Calculated properties

A Mo atom occupying a Sn lattice site in tetragonal rutile SnO2 (net spin 1 μB at charge +1 and 2 μB at charge 0) was studied in DD-r2SCAN + one-dimensional multiphonon theory with HSE06 coupling (remark: other routes probably dominate; depends on where the coupling is taken; such values missed their lab check badly, and real capture can be far faster), where its direct multiphonon capture cross-section at 300 K (hole capture at charge 0) equals 1.6e-24 cm².
Within DD-r2SCAN + one-dimensional multiphonon theory with HSE06 coupling, Sc on Ga's site next to interstitial F in wurtzite GaN [P63mc] (net spin 1 μB at charge 0 and 0 μB at charge -1) (remark: one charge is never the lowest (negative U); from an extrapolated curve; other routes probably dominate; such values missed their lab check badly, and real capture can be far faster) is found to have a direct multiphonon capture cross-section at 300 K (hole capture at charge -1) of 1.1e-15 cm².
Within r2SCAN + one-dimensional multiphonon theory with HSE06 coupling, an Au atom occupying a Zr lattice site in m-ZrO2 (net spin 1 μB at charge +2 and 0 μB at charge +1, in a metastable form at charge +1) (remark: one charge would lose its carrier to a band; the host also self-traps holes; from an extrapolated curve; such values missed their lab check badly, and real capture can be far faster) is found to have a direct multiphonon capture cross-section at 300 K (hole capture at charge +1) of 6.9e-24 cm².
Within HISS + one-dimensional multiphonon theory with HSE06 coupling, Ag on Zn's site next to a vacancy of Zn in wurtzite ZnO [P63mc] (net spin 1 μB at charge 0 and 0 μB at charge -1) (remark: a lower electronic state was found; such values missed their lab check badly, and real capture can be far faster) is found to have a direct multiphonon capture cross-section at 300 K (electron capture at charge 0) of 1.8e-19 cm².
Hf on In's site next to W on In's site in InGaZnO4 [P2/m] (with its cations ordered, on the In site with 6 O neighbours at a mean 2.19 Å and the In site with 6 O neighbours at a mean 2.19 Å, net spin 1 μB at charge +3 and 2 μB at charge +2, in a metastable form at charge +2) was studied in r2SCAN + one-dimensional multiphonon theory with HSE06 coupling (remark: the pair isn't bound at some charges; from an extrapolated curve; such values missed their lab check badly, and real capture can be far faster), where its direct multiphonon capture cross-section at 300 K (electron capture at charge +3) equals 8.9e-16 cm².
Within HISS + one-dimensional multiphonon theory with HSE06 coupling, a P atom occupying a Si lattice site in sinoite (Si2N2O) (net spin 0 μB at charge +1 and 1 μB at charge 0) (remark: one charge is never the lowest (negative U); the carrier changes its orbital on the way; from an extrapolated curve; other routes probably dominate; such values missed their lab check badly, and real capture can be far faster) is found to have a direct multiphonon capture cross-section at 300 K (electron capture at charge +1) of 3.7e-15 cm².
A Ta interstitial defect in alpha-Al2O3 [R-3c, no. 167] (net spin 0 μB at charge +3 and 1 μB at charge +2, in a metastable form at charge +2) was studied in DD-r2SCAN + one-dimensional multiphonon theory with HSE06 coupling (remark: one charge is never the lowest (negative U); it has rearranged away from the named sites; from an extrapolated curve; other routes probably dominate; such values missed their lab check badly, and real capture can be far faster), where its direct multiphonon capture cross-section at 300 K (electron capture at charge +3) equals 2e-22 cm².
A Cu atom occupying an In lattice site in zincblende InP [F-43m, no. 216] (net spin 1 μB at charge -1 and 0 μB at charge -2) was studied in HISS + one-dimensional multiphonon theory with HSE06 coupling (remark: from an extrapolated curve; other routes probably dominate; such values missed their lab check badly, and real capture can be far faster), where its direct multiphonon capture cross-section at 300 K (hole capture at charge -2) equals 2e-21 cm².
Within HSE06 + one-dimensional multiphonon theory, a Zr atom occupying a Ga lattice site in ZB GaAs (net spin 0 μB at charge +1 and 1 μB at charge 0) (remark: other routes probably dominate; depends on where the coupling is taken; such values missed their lab check badly, and real capture can be far faster) is found to have a direct multiphonon capture cross-section at 300 K (electron capture at charge +1) of 1.9e-22 cm², a direct multiphonon capture cross-section at 150 K (electron capture at charge +1) of 4.7e-23 cm², a direct multiphonon capture cross-section at 450 K (electron capture at charge +1) of 4.5e-22 cm², a direct multiphonon capture coefficient at 300 K (electron capture at charge +1) of 9.2e-15 cm³/s and an activation energy of the capture cross-section near 300 K (electron capture at charge +1) of 0.06 eV.
Interstitial H next to interstitial O in zinc-blende SiGe [F-43m] (an ordered alloy, net spin 1 μB at charge 0 and 0 μB at charge -1) was studied in HSE06 + one-dimensional multiphonon theory (remark: one charge is never the lowest (negative U); the carrier changes its orbital on the way; such values missed their lab check badly, and real capture can be far faster), where its direct multiphonon capture cross-section at 300 K (electron capture at charge 0) equals 7.8e-15 cm², its direct multiphonon capture cross-section at 150 K (electron capture at charge 0) equals 7e-15 cm², its direct multiphonon capture cross-section at 450 K (electron capture at charge 0) equals 7.2e-15 cm², its direct multiphonon capture coefficient at 300 K (electron capture at charge 0) equals 1.6e-07 cm³/s and its activation energy of the capture cross-section near 300 K (electron capture at charge 0) equals 0.00 eV.
Within r2SCAN + one-dimensional multiphonon theory with HSE06 coupling, a Re atom occupying a Ga lattice site in CuAu-I ordered GaInAs2 [P-4m2, no. 115] (net spin 1 μB at charge +1 and 0 μB at charge 0) (remark: one charge would lose its carrier to a band; other routes probably dominate; such values missed their lab check badly, and real capture can be far faster) is found to have a direct multiphonon capture cross-section at 300 K (electron capture at charge +1) of 2.9e-21 cm² and a direct multiphonon capture cross-section at 300 K (hole capture at charge 0) of 2.4e-20 cm².
Within HSE06 + one-dimensional multiphonon theory, a Tc atom occupying an Al lattice site in 2H-AlN (net spin 5 μB at charge -1 and 4 μB at charge -2) (remark: such values missed their lab check badly, and real capture can be far faster) is found to have a direct multiphonon capture cross-section at 300 K (electron capture at charge -1) of 2.8e-17 cm², a direct multiphonon capture cross-section at 150 K (electron capture at charge -1) of 7.3e-18 cm², a direct multiphonon capture cross-section at 450 K (electron capture at charge -1) of 4.9e-17 cm², a direct multiphonon capture coefficient at 300 K (electron capture at charge -1) of 5.9e-10 cm³/s and an activation energy of the capture cross-section near 300 K (electron capture at charge -1) of 0.04 eV.
Within HSE06 + one-dimensional multiphonon theory, Tc on Si's site in alpha-quartz SiO2 [P3221] (net spin 4 μB at charge -1 and 3 μB at charge -2) (remark: the repulsion is overstated; depends on where the coupling is taken; such values missed their lab check badly, and real capture can be far faster) is found to have a direct multiphonon capture cross-section at 300 K (electron capture at charge -1) of 1.4e-19 cm², a direct multiphonon capture cross-section at 150 K (electron capture at charge -1) of 5.2e-21 cm², a direct multiphonon capture cross-section at 450 K (electron capture at charge -1) of 6.2e-19 cm², a direct multiphonon capture coefficient at 300 K (electron capture at charge -1) of 2.3e-12 cm³/s and an activation energy of the capture cross-section near 300 K (electron capture at charge -1) of 0.11 eV.
A pair made of a Ti atom occupying a Si lattice site and a H interstitial defect in 4H-SiC (on the quasi-cubic site of Si, net spin 0 μB at charge +1 and 1 μB at charge 0) was studied in r2SCAN + one-dimensional multiphonon theory with HSE06 coupling (remark: one charge is never the lowest (negative U); one vibration describes it poorly; the carrier changes its orbital on the way; such values missed their lab check badly, and real capture can be far faster), where its direct multiphonon capture cross-section at 300 K (hole capture at charge 0) equals 5.9e-24 cm².
A pair made of a Ga atom occupying an In lattice site and an In vacancy defect in c-In2O3 (on the In site with 6 O neighbours at a mean 2.19 Å and the In site with 6 O neighbours at a mean 2.19 Å, net spin 2 μB at charge +1 and 1 μB at charge 0) was studied in HISS + one-dimensional multiphonon theory with HSE06 coupling (remark: the same atoms are lower as another defect; other routes probably dominate; such values missed their lab check badly, and real capture can be far faster), where its direct multiphonon capture cross-section at 300 K (electron capture at charge +1) equals 2.8e-16 cm².
Within r2SCAN + one-dimensional multiphonon theory with HSE06 coupling, a Ge atom occupying a La lattice site in A-type La2O3 (net spin 1 μB at charge -2 and 0 μB at charge -3) (remark: one charge is never the lowest (negative U); it has rearranged away from the named sites; such values missed their lab check badly, and real capture can be far faster) is found to have a direct multiphonon capture cross-section at 300 K (electron capture at charge -2) of 5.6e-18 cm².
A pair made of a Ca atom occupying a Hf lattice site and an O vacancy defect in monoclinic HfO2 [P21/c, no. 14] (on the O site with 3 Hf neighbours at a mean 2.08 Å, net spin 1 μB at charge +1 and 0 μB at charge 0) was studied in HSE06 + one-dimensional multiphonon theory (remark: one charge is never the lowest (negative U); the host also self-traps holes; from an extrapolated curve; near or past the s-wave limit, so it only shows fast capture; such values missed their lab check badly, and real capture can be far faster), where its direct multiphonon capture cross-section at 300 K (hole capture at charge 0) equals 7e-15 cm², its direct multiphonon capture cross-section at 150 K (hole capture at charge 0) equals 5.2e-15 cm², its direct multiphonon capture cross-section at 450 K (hole capture at charge 0) equals 8.4e-15 cm², its direct multiphonon capture coefficient at 300 K (hole capture at charge 0) equals 4.6e-08 cm³/s and its activation energy of the capture cross-section near 300 K (hole capture at charge 0) equals 0.01 eV.
A pair made of a B atom occupying a Si lattice site and Si on the N site in β-Si3N4 (on the N site with 3 Si neighbours at a mean 1.73 Å, net spin 0 μB at charge +2 and 1 μB at charge +1) was studied in r2SCAN + one-dimensional multiphonon theory with HSE06 coupling (remark: from an extrapolated curve; other routes probably dominate; such values missed their lab check badly, and real capture can be far faster), where its direct multiphonon capture cross-section at 300 K (electron capture at charge +2) equals 3.7e-24 cm².
Al on Si's site next to Zn on Si's site in diamond cubic Si [Fd-3m] (net spin 1 μB at charge 0 and 0 μB at charge -1) was studied in HISS + one-dimensional multiphonon theory with HSE06 coupling (remark: from an extrapolated curve; other routes probably dominate; near or past the s-wave limit, so it only shows fast capture; such values missed their lab check badly, and real capture can be far faster), where its direct multiphonon capture cross-section at 300 K (hole capture at charge -1) equals 1.2e-13 cm².
Within r2SCAN + one-dimensional multiphonon theory with HSE06 coupling, a vanadium atom occupying a Ti lattice site in anatase TiO2 [I41/amd, no. 141] (net spin 1 μB at charge +2 and 0 μB at charge +1) (remark: the same atoms are lower as another defect; one charge would lose its carrier to a band; the host also self-traps holes; from an extrapolated curve; such values missed their lab check badly, and real capture can be far faster) is found to have a direct multiphonon capture cross-section at 300 K (hole capture at charge +1) of 8e-19 cm².
Within HISS + one-dimensional multiphonon theory with HSE06 coupling, a Se atom occupying an O lattice site in β-Ga2O3 [C2/m, no. 12] (on the O site with 3 Ga neighbours at a mean 1.91 Å, net spin 0 μB at charge +2 and 1 μB at charge +1) (remark: a lower electronic state was found; one charge is never the lowest (negative U); one vibration describes it poorly; from an extrapolated curve; other routes probably dominate; such values missed their lab check badly, and real capture can be far faster) is found to have a direct multiphonon capture cross-section at 300 K (electron capture at charge +2) of 5.8e-15 cm².
Ta on Hf's site next to interstitial H in HfZrO4 [Pc] (net spin 1 μB at charge -1 and 0 μB at charge -2, in a metastable form at charge -1) was studied in DD-r2SCAN + one-dimensional multiphonon theory with HSE06 coupling (remark: a lower electronic state was found; such values missed their lab check badly, and real capture can be far faster), where its direct multiphonon capture cross-section at 300 K (electron capture at charge -1) equals 5.9e-16 cm².
Within HISS + one-dimensional multiphonon theory with HSE06 coupling, a Mn atom occupying an Al lattice site in rhombohedral AlLaO3 [R-3c, no. 167] (net spin 3 μB at charge +1 and 4 μB at charge 0) (remark: a lower electronic state was found; the carrier changes its orbital on the way; from an extrapolated curve; other routes probably dominate; such values missed their lab check badly, and real capture can be far faster) is found to have a direct multiphonon capture cross-section at 300 K (electron capture at charge +1) of 2e-22 cm².
Within r2SCAN + one-dimensional multiphonon theory with HSE06 coupling, a Cu atom occupying a Ge lattice site in rutile GeO2 (net spin 2 μB at charge -1 and 1 μB at charge -2) (remark: such values missed their lab check badly, and real capture can be far faster) is found to have a direct multiphonon capture cross-section at 300 K (electron capture at charge -1) of 4.7e-18 cm².